First-principles data

CaMg(AsO4)F (C2/c), S on F's site, in the growth that favours it most | r²SCAN with HSE06 band edges (remark: further charges may be stable) | formation energy with Fermi level at valence band top (charge +2): -0.78 eV